Within r2SCANh, monoclinic In5GaAs6 (space group Cm, #8) is found to have a theoretical band gap of 0.54 eV.
Within DFT (PBEsol), cubic V4GaS8 is found to have a magnetic moment of 0.33 Bohr magnetons per atom. In the lab, it shows a saturation moment per atom of 0.062 μB.
Within DFT-LDA, a sheet of monoclinic ordered Hf0.5Zr0.5SeTe (space group P2/m, #10) (2 monolayers) is found to have an electronic density of states near the Fermi level (within about 0.2 eV) of 0.210 states/eV per atom.
Within DFT (PBE), a tetragonal VTaC2(1 1 0) slab (space group P4/mmm, #123) (6.5-Å-thick slab) is found to have an electron work function of 3.77 eV.
A sheet of orthorhombic WO2Cl2 (tungsten(VI) dichloride dioxide) (space group Pmc21, #26) (1-layer) was studied in rev-vdW-DF2, where its ionization energy equals 8.14 eV.
Within DFT (PBE), the (11-20) surface of Si3CGe2 (space group P3m1) (5.4 Å film) is found to have an electron work function of 4.71 eV.
a hexagonal ordered TiSe0.5S0.5(11-20) slab (space group P-6m2, #187) (6.6-Å-thick slab) was studied in DFT (PBEsol), where its average nearest-neighbor distance equals 2.382 Å, its height difference between the highest and lowest nuclei in the film equals 5.526 Å and its shortest interatomic distance equals 2.291 Å.
Within DFT-LDA, rhombohedral ordered ZnSe0.5Te0.5 (space group R3m, #160) is found to have a volume of 25.1 Å³/atom.
Within DFT (PBE), a monoclinic GaAl2As2Sb(0 1 0) slab (space group Cm, #8) (6.3-Å-thick slab) is found to have an ionization energy of 5.11 eV.
A neutral N vacancy (V_N) (site 1 of 3) in trigonal Ta2Mo2CN3 (space group P3m1, #156) (32-atom supercell, referenced to the pure elements) was studied in DFT-LDA (remark: doubtful: it includes the strain energy of another functional's geometry), where its E_form equals 3.23 eV.
A neutral S vacancy (V_S) (site 1 of 3) in trigonal ordered W0.5Mo0.5S1.5Se0.5 (space group P3m1, #156) (periodic cell with 24 atoms) was studied in PBE0@PBE, where its theoretical widest gap in the density of states around EF equals 1.672 eV and its theoretical energy gap between occupied and unoccupied states equals 1.672 eV.
A sheet of orthorhombic SiP2 (silicon diphosphide) (space group Pbam, #55) (2 monolayers) was studied in PET-OMat-S+D3(BJ) (machine-learned potential), where its cleaving energy equals 0.40 J m⁻².
an orthorhombic nickel germanide(0 0 1) slab (11.5-Å-thick slab) was studied in DFT (PBE) (remark: doubtful: it includes the strain energy of another functional's geometry), where its specific surface energy equals 1.42 J m⁻².
Within DFT (PBE), hexagonal GaVC2 (space group P63mc, #186) is found to have a minimum optical phonon frequency ω_min at the Γ point (imaginary modes negative) of 81.09 1/cm.
trigonal ordered In0.25Al0.75N (space group P3m1, #156) was studied in PET-OMAD-S (machine-learned potential), where its ΔEf equals -1.04 eV per atom.
Within DFT (PBE), Fe substituting for Co in B20 CoGe (space group P213) (1 in 16) is found to have a unit-cell edge length a of 4.643 Å, a ⟨d⟩ from the doped site to its 13 NNs of 2.660 Å and a ΔV_atom/V_atom of 0.299 %.
trigonal In2NP (space group P3m1, #156) was studied in PBE+D3(BJ), where its electronic density of states near the Fermi level (within about 0.2 eV) equals 0.123 states/eV per atom.
orthorhombic iron tetraboride was studied in SevenNet-l3i5 (machine-learned potential), where its ΔEf equals -0.20 eV per atom.
Within PBE+D3(BJ), a sheet of orthorhombic TaVS5 (space group Pmm2, #25) (2 monolayers) is found to have an average nearest-neighbor distance of 2.236 Å, a vertical distance between the top and bottom atoms of 14.64 Å and a mean interlayer spacing ⟨d⟩ of 8.423 Å.
O-site N (N_O) (next to 4 Mg and 2 Zn) in cubic ordered Mg0.75Zn0.25O (space group Pm-3m, #221) (doped with 3.12% nitrogen) was studied in DFT (PBE), where its unit-cell edge length a equals 4.273 Å, its ⟨d⟩ from the doped site to its 6 NNs equals 2.113 Å and its ΔV_atom/V_atom equals 0.051 %.
rocksalt hafnium monocarbide was studied in DFT (PBE), where its electronic density of states near the Fermi level (within about 0.4 eV) equals 0.138 states/eV per atom.
Within optB88-vdW, Ti substituting for Sc (site 1 of 2) in Sc3In2N5 (space group C2/m) (1 in 9) (remark: doubtful) is found to have a cell spin magnetic moment of 0.394 μ_B and a largest local magnetic moment (spin contribution) of 0.217 μ_B.
Neutral Br on the P site (Br_P) in hexagonal RbTiPBr2 (space group P-6m2, #187) (35-atom supercell, referenced to the pure elements) was studied in DFT-LDA (remark: doubtful: it includes the strain energy of another functional's geometry), where its E_form equals -2.04 eV.
Within DFT-LDA, a neutral As interstitial (As_i) in trigonal ordered AlP0.5As0.5 (space group P3m1, #156) (36-atom supercell, referenced to the pure elements) (remark: doubtful: it includes the strain energy of another functional's geometry) is found to have an E_form of 2.78 eV.
A (11-20) film of HfWC (ca. 8 Å thick) was studied in rev-vdW-DF2, where its electronic density of states near the Fermi level (within about 0.2 eV) equals 0.711 states/eV per atom.
Within PET-OMAD-S (machine-learned potential), Al-site Ga (Ga_Al) (site 2 of 2) in tetragonal NbNiAl2 (space group I-4m2, #119) (1 out of 18) is found to have an energy of substitution of 0.05 eV.
a hexagonal Nb3Te4(0001) slab (space group P63/m, #176) (7.3-Å-thick slab) was studied in optB88-vdW, where its electronic density of states near the Fermi level (within about 0.2 eV) equals 0.696 states/eV per atom.
a fluorite-type Al2Cu(1 1 0) slab (6.1-Å-thick slab) was studied in DFT (PBEsol) (remark: doubtful), where its electronic density of states near the Fermi level (within about 0.2 eV) equals 0.412 states/eV per atom.
orthorhombic Ti2N2O (space group Cmc21, #36) was studied in MACE-MPA-0 (machine-learned potential), where its bulk modulus B0 equals 70 GPa.
an orthorhombic ZnSn2O5(0 0 1) slab (space group Cmcm, #63) (15.6-Å-thick slab) was studied in HSE06@PBE, where its theoretical minimum direct energy gap equals 2.307 eV.
Within BLYP, a hexagonal RuIr(11-20) slab (space group P-6m2, #187) (8.1-Å-thick slab) (remark: doubtful: it includes the strain energy of another functional's geometry) is found to have a specific surface energy of 2.41 J m⁻².
orthorhombic ordered W0.5Mo0.5Se2 (space group Pmmn, #59) was studied in DFT-LDA, where its hole effective mass (harmonic mean over directions) equals 0.910 mₑ.